Calculated properties

Task: estimate the r²SCAN result for cubic Mn₇Pd (space group Im3̄m, cubic).
Answer: density ρ 6.549 g/cm^3, mean NN distance 2.724 Å, unit-cell edge length a 6.291 Å and mean distance d_avg of the 8 nearest atoms from the Mn site 2.724 Å

Task: estimate the r²SCAN result for Na7BiO6 (space group R3).
Answer: density ρ 4.057 g/cm^3, mean NN distance 2.215 Å, unit-cell edge length a 6.517 Å, length of lattice vector c 15.56 Å and mean distance d_avg of the 6 nearest atoms from the Bi site 2.160 Å

Q: What does r²SCAN give for tetragonal AuBaSnZn₂ (space group I4mm, tetragonal)?
A: The density ρ is 8.039 g/cm^3, the mean NN distance is 2.852 Å, the unit-cell edge length a is 4.632 Å, the length of lattice vector c is 11.24 Å and the mean distance d_avg of the 16 nearest atoms from the Ba site is 3.606 Å.

Task: estimate the HSE06 result for orthorhombic AgBSeTe (space group I2₁2₁2₁, orthorhombic).
Answer: density ρ 6.285 g/cm^3, mean NN distance 2.294 Å, unit-cell edge length a 5.758 Å, b 6.194 Å, length of lattice vector c 9.638 Å and average distance from Se to its 2 nearest neighbors 2.075 Å

Task: estimate the r²SCAN result for Hf3Ta2NbC6 (space group P-3m1).
Answer: density ρ 12.51 g/cm^3, mean NN distance 2.258 Å, unit-cell edge length a 3.212 Å, length of lattice vector c 15.79 Å and mean distance d_avg of the 6 nearest atoms from the Hf site 2.301 Å

Task: estimate the r²SCAN result for SrCd2Bi2 (space group P-3m1).
Answer: density ρ 7.409 g/cm^3, mean NN distance 3.070 Å, unit-cell edge length a 4.863 Å, length of lattice vector c 7.993 Å and mean distance d_avg of the 4 nearest atoms from the Cd site 2.995 Å

Task: estimate the r²SCAN result for rhombohedral ClLiSeZn (space group R3m, rhombohedral).
Answer: density ρ 3.498 g/cm^3, mean NN distance 2.409 Å, unit-cell edge length a 3.978 Å, length of lattice vector c 19.41 Å and mean distance d_avg of the 4 nearest atoms from the Zn site 2.419 Å

Q: What does r²SCAN give for TiNiIn5 (space group P4/mmm)?
A: The density ρ is 7.943 g/cm^3, the mean NN distance is 2.784 Å, the unit-cell edge length a is 4.461 Å, the length of lattice vector c is 7.151 Å and the avg. 1NN shell distance (In site) is 3.023 Å.

Task: estimate the r²SCAN result for rhombohedral CdHg₄S₄Se (space group R3m, rhombohedral).
Answer: density ρ 7.006 g/cm^3, mean NN distance 2.572 Å, unit-cell edge length a 4.224 Å, length of lattice vector c 51.64 Å and mean distance d_avg of the 4 nearest atoms from the Hg site 2.581 Å

Task: estimate the r²SCAN result for monoclinic AsN₃NbTa₃ (space group Cm, monoclinic).
Answer: density ρ 12.56 g/cm^3, mean NN distance 2.271 Å, unit-cell edge length a 11.13 Å, b 2.974 Å, length of lattice vector c 6.258 Å and conventional unit-cell parameter β 106.0 deg

Task: estimate the r2SCAN+rVV10 result for HPbSI (space group C2/m).
Answer: density ρ 5.930 g/cm^3, mean NN distance 2.159 Å, unit-cell edge length a 12.11 Å, b 4.397 Å, length of lattice vector c 8.874 Å and conventional unit-cell parameter β 119.5 deg

Q: What does r²SCAN give for rhombohedral KO₃Ta (space group R3̄, rhombohedral)?
A: The density ρ is 5.853 g/cm^3, the mean NN distance is 2.075 Å, the unit-cell edge length a is 5.440 Å, the length of lattice vector c is 17.81 Å and the average distance from Ta to its 6 nearest neighbors is 2.001 Å.
Measurements on KO3Ta (cubic perovskite, Pm-3m) find a density of 7.012 g/cm³.

Q: What does PBEsol give for Ca3Pd2 (space group Immm)?
A: The density ρ is 4.495 g/cm^3, the mean NN distance is 2.883 Å, the unit-cell edge length a is 4.390 Å, the b is 6.295 Å, the length of lattice vector c is 8.905 Å and the mean distance d_avg of the 9 nearest atoms from the Pd site is 3.035 Å.

Q: What does r²SCAN give for Ir2CuZn5 (space group I4/mmm)?
A: The density ρ is 12.10 g/cm^3, the mean NN distance is 2.652 Å, the unit-cell edge length a is 5.346 Å, the length of lattice vector c is 7.439 Å and the mean distance d_avg of the 12 nearest atoms from the Ir site is 2.659 Å.

Task: estimate the r²SCAN result for ZrPtSn (space group F-43m) (+3% uniaxial strain along [001]).
Answer: density ρ 10.24 g/cm^3, mean NN distance 2.774 Å, min. Zr–1NN distance 2.774 Å, maximum first-shell bond length around zirconium 2.774 Å and mean transverse normal strain -0.923 %

Q: What does r²SCAN give for hexagonal PRbZn (space group P6̄m2, hexagonal)?
A: The density ρ is 3.857 g/cm^3, the mean NN distance is 2.768 Å, the unit-cell edge length a is 4.076 Å, the length of lattice vector c is 5.440 Å and the mean distance d_avg of the 3 nearest atoms from the P site is 2.353 Å.